Simulation summary

At the revPBE+D3(BJ) level, cubic zinc sulfide (at a pressure of 7.5 GPa) shows a mean electron mass of 0.20 m_e. Measurements on ZnS (cubic, F-43m) at ambient pressure find an electron mass of 0.34 m_e. According to DFT-PBEsol, AlBN$_2$ in R3m, No. 160 (ε$_{biax}$ = -1.5% in the (0001) plane) has a mean electron mass of 0.40 m_e.